DFT results

* tetragonal Ti2ZnPb (space group P4/mmm, no. 123), in the Ti2ZnGa lattice: PET-MAD-S 1.6 (machine-learned potential) lowest optical-branch frequency at the BZ center (negative for an imaginary mode) 161.5 cm⁻¹
* tetragonal ZnIn2SnP4 (space group I-42m, no. 121): PBEsol lowest optical-branch frequency at the BZ center (negative for an imaginary mode) 71.24 cm⁻¹
* Mg3CdTe4 (space group P-43m): r2SCAN lowest optical-branch frequency at the BZ center (negative for an imaginary mode) 46.28 cm⁻¹, orientation-averaged phonon thermal conductivity at 300 K 7.591 W/mK, average lattice thermal conductivity of the isotopically pure crystal at 300 K 7.820 W/mK
* orthorhombic In3SbTe2 (space group Immm, no. 71), under 1 GPa: PET-OMat-S (machine-learned potential) lowest optical-branch frequency at the BZ center (negative for an imaginary mode) 31.40 cm⁻¹